non-crystalline Hf₀.₆Zr₀.₂₈Al₀.₁₂O₁.₉₄ by r2SCAN+rVV10 (remark: a learned potential made the glass; this method failed its lab check; its conductivities tend to be low) → Allen-Feldman thermal conductivity at 100 K 0.417 W m-1 K-1, Allen-Feldman thermal conductivity at 150 K 0.594 W m-1 K-1, Allen-Feldman thermal conductivity at 200 K 0.730 W m-1 K-1, Allen-Feldman thermal conductivity at 250 K 0.828 W m-1 K-1, Allen-Feldman thermal conductivity at 400 K 0.989 W m-1 K-1, Allen-Feldman thermal conductivity at 500 K 1.04 W m-1 K-1
non-crystalline In₀.₇Ge₀.₃O₁.₆₅ by r2SCAN+rVV10 (remark: a learned potential made the glass; this method failed its lab check; its conductivities tend to be low) → Allen-Feldman thermal conductivity at 600 K 0.804 W m-1 K-1
amorphous Al64Sr27Si9 oxide by r2SCAN+rVV10 (remark: a learned potential made the glass; this method failed its lab check; its conductivities tend to be low) → Allen-Feldman thermal conductivity at 600 K 1.03 W m-1 K-1
non-crystalline Si₀.₇₆Na₀.₂₄O₁.₆₄ by r2SCAN+rVV10 (remark: a learned potential made the glass; the cells have voids; this method failed its lab check; its conductivities tend to be low) → Allen-Feldman thermal conductivity at 600 K 1.05 W m-1 K-1
non-crystalline Zr₀.₅₈Hf₀.₂₇La₀.₁₅O₁.₉₂₅ by r2SCAN+rVV10 (remark: a learned potential made the glass; this method failed its lab check; its conductivities tend to be low) → Allen-Feldman thermal conductivity at 600 K 1.04 W m-1 K-1
non-crystalline Al₀.₇₆Ta₀.₂₄O₁.₇₄ by r2SCAN+rVV10 (remark: a learned potential made the glass; this method failed its lab check; its conductivities tend to be low) → Allen-Feldman thermal conductivity at 600 K 1.29 W m-1 K-1
non-crystalline Si₀.₆₂P₀.₂Zn₀.₁₈O₁.₉₂ by r2SCAN+rVV10 (remark: a learned potential made the glass; this method failed its lab check; its conductivities tend to be low) → Allen-Feldman thermal conductivity at 600 K 0.901 W m-1 K-1
non-crystalline Si₀.₈₉Ge₀.₁₁O₂ by r2SCAN+rVV10 (remark: a learned potential made the glass; this method failed its lab check; its conductivities tend to be low) → Allen-Feldman thermal conductivity at 600 K 1.03 W m-1 K-1
amorphous Nb62Bi38 oxide by r2SCAN+rVV10 (remark: a learned potential made the glass; this method failed its lab check; its conductivities tend to be low) → Allen-Feldman thermal conductivity at 600 K 0.774 W m-1 K-1
non-crystalline Al₀.₅₈Si₀.₃₅Ba₀.₀₇O₁.₆₄ by r2SCAN+rVV10 (remark: a learned potential made the glass; this method failed its lab check; its conductivities tend to be low) → Allen-Feldman thermal conductivity at 100 K 0.424 W m-1 K-1, Allen-Feldman thermal conductivity at 150 K 0.628 W m-1 K-1, Allen-Feldman thermal conductivity at 200 K 0.776 W m-1 K-1, Allen-Feldman thermal conductivity at 250 K 0.884 W m-1 K-1, Allen-Feldman thermal conductivity at 400 K 1.07 W m-1 K-1, Allen-Feldman thermal conductivity at 500 K 1.13 W m-1 K-1
non-crystalline As₂₂Se₆₂Si₁₆ by r2SCAN+rVV10 (remark: a learned potential made the glass; this method failed its lab check; its conductivities tend to be low) → Allen-Feldman thermal conductivity at 600 K 0.143 W m-1 K-1
non-crystalline Si₀.₅₄La₀.₄B₀.₀₆O₁.₇₇ by r2SCAN+rVV10 (remark: a learned potential made the glass; this method failed its lab check; its conductivities tend to be low) → Allen-Feldman thermal conductivity at 600 K 0.744 W m-1 K-1
non-crystalline Hf₀.₇₉Zr₀.₁₁Lu₀.₁O₁.₉₅ by r2SCAN+rVV10 (remark: a learned potential made the glass; this method failed its lab check; its conductivities tend to be low) → Allen-Feldman thermal conductivity at 100 K 0.420 W m-1 K-1, Allen-Feldman thermal conductivity at 150 K 0.579 W m-1 K-1, Allen-Feldman thermal conductivity at 200 K 0.701 W m-1 K-1, Allen-Feldman thermal conductivity at 250 K 0.788 W m-1 K-1, Allen-Feldman thermal conductivity at 400 K 0.929 W m-1 K-1, Allen-Feldman thermal conductivity at 500 K 0.972 W m-1 K-1
non-crystalline La₀.₅₈Nb₀.₄₂O₁.₉₂ by r2SCAN+rVV10 (remark: a learned potential made the glass; this method failed its lab check; its conductivities tend to be low) → Allen-Feldman thermal conductivity at 100 K 0.389 W m-1 K-1, Allen-Feldman thermal conductivity at 150 K 0.511 W m-1 K-1, Allen-Feldman thermal conductivity at 200 K 0.596 W m-1 K-1, Allen-Feldman thermal conductivity at 250 K 0.656 W m-1 K-1, Allen-Feldman thermal conductivity at 400 K 0.752 W m-1 K-1, Allen-Feldman thermal conductivity at 500 K 0.782 W m-1 K-1
non-crystalline Sb₃₅Se₃₈Te₂₇ by r2SCAN+rVV10 (remark: a learned potential made the glass; this method failed its lab check; its conductivities tend to be low) → Allen-Feldman thermal conductivity at 100 K 0.154 W m-1 K-1, Allen-Feldman thermal conductivity at 150 K 0.162 W m-1 K-1, Allen-Feldman thermal conductivity at 200 K 0.165 W m-1 K-1, Allen-Feldman thermal conductivity at 250 K 0.167 W m-1 K-1, Allen-Feldman thermal conductivity at 400 K 0.168 W m-1 K-1, Allen-Feldman thermal conductivity at 500 K 0.169 W m-1 K-1
non-crystalline Al₀.₆₅Ta₀.₃₅O₁.₈₅ by r2SCAN+rVV10 (remark: a learned potential made the glass; this method failed its lab check; its conductivities tend to be low) → Allen-Feldman thermal conductivity at 600 K 1.03 W m-1 K-1